SevenNet-l3i5 (machine-learned potential) run on ordered Mg0.5Zn0.5O (R3m) finished: cell volume per atom = 12.3 Å³ per atom
DFT (PBEsol) run on elemental bismuth-I, (11-20) facet, 9.1 Å slab finished: specific surface energy = 0.43 J/m^2; vs experiment: Bi (phase not stated): mean surface energy 0.55 J/m² (523 K)
r2SCAN meta-GGA run on HfZrAs3Se (Cmm2), under +3% of biaxial strain in the (110) plane (on the ordered crystal's own axes) finished: density of electronic states g(E) within roughly 0.4 eV on either side of the Fermi level = 0.197 states/eV per atom
DFT (PBEsol) run on CsKSe (F-43m) finished: polycrystalline Poisson's ratio ν (Hill average) = 0.349, longitudinal wave speed cL in a polycrystal = 2.619 km/s, transverse sound velocity vt of the polycrystalline aggregate = 1.263 km/s, θD from elastic constants = 120.9 K
rev-vdW-DF2 run on yttrium(III) phosphide (YP) (Fm-3m), (001) facet, 11.2 Å slab finished: density of electronic states g(E) within roughly 0.2 eV on either side of the Fermi level = 0.079 states/eV per atom
rVV10 run on ordered MoS1.5Se0.5 (Pm), 2D sheet, thickness 1 layer finished: cleavage energy Ecl = 0.45 J/m^2
r2SCAN meta-GGA run on BaGaSn4 (P3m1) finished: ρ = 6.494 g/cc, average nearest-neighbor distance ⟨dNN⟩ = 3.069 angstrom, length of lattice vector a = 5.263 angstrom, length of lattice vector c = 7.269 angstrom, average nearest-neighbor distance around Sn (CN = 4) = 3.088 angstrom, average nearest-neighbor distance around Ga (CN = 4) = 2.984 angstrom
DFT (PBE) run on ordered In0.5Al0.5Sb (P3m1) finished: computed maximum gap around the Fermi energy = 0.459 eV, computed E_gap (HOMO-LUMO) = 0.459 eV
DFT (PBEsol) run on wurtzite Si0.5Ge0.5 (P6_3mc), (11-20) facet, hydrogen-terminated film, 5.8 Å thick finished: ionization energy = 5.07 eV
MACE-MPA-0 (machine-learned potential) run on lanthanum tritelluride (LaTe3), neutral La monovacancy in a sheet, 32-atom cell, Te-rich growth conditions finished: formation energy = 1.37 eV
DFT (PBEsol) run on PtPdGe2 (Pmn2_1), (010) facet, 11.4 Å slab finished: density of electronic states g(E) within roughly 0.2 eV on either side of the Fermi level = 0.318 states/eV per atom
MACE-MPA-0 (machine-learned potential) run on TiVCo2Si2 (Pmn2_1) finished: Voigt–Reuss–Hill shear modulus = 88.13 GPa, modulus of elasticity (Hill average) = 229.3 GPa, polycrystalline Poisson's ratio ν (Hill average) = 0.301, longitudinal wave speed cL in a polycrystal = 7.192 km/s, transverse sound velocity vt of the polycrystalline aggregate = 3.840 km/s, θD from elastic constants = 548.3 K
PET-OMat-S (machine-learned potential) run on AgY (Pm-3m), neutral antisite Y on the Ag sublattice, 32-atom cell, Y-rich growth conditions finished: formation energy = 1.01 eV
MACE-MPA-0 (machine-learned potential) run on Hf2SiGeO8 (Cmmm) finished: θD from elastic constants = 587.1 K
r²SCAN+SOC run on TiAl2 (Cmmm), Nb substituting for Ti, 1 in 12 finished: density of electronic states g(E) within roughly 0.4 eV on either side of the Fermi level = 0.423 states/eV per atom
PET-OMAD-S (machine-learned potential) run on ordered Sc0.75In0.25N (P2/c) finished: ΔEf = -1.51 eV atom⁻¹